Calculated properties

PBEsol ΔSCF on r2SCAN+rVV10 geometries run on bare monoclinic ZrO2(-111), surface Zr atom (bonded to 6 O, and to F of the adsorbate; 1.6 Å below the adsorbate-free surface's top heavy atom; one of 2 alike) beside reacted ClF3 (split into ClF (on O and Zr) and 2 × F (on Zr)), coverage 0.75 per nm² (remark: its lab check passed, but had no case like this; other products may be lower; less sure for a transition metal in a compound) finished: Zr 3d5/2 binding energy shift relative to the substrate peak = 0.05 eV